DFT results

tetragonal MgCu2SnTe4 in I-4; PET-MAD-S 1.6 (machine-learned potential) (remark: without LO-TO splitting); highest zone-center phonon frequency 257 cm⁻¹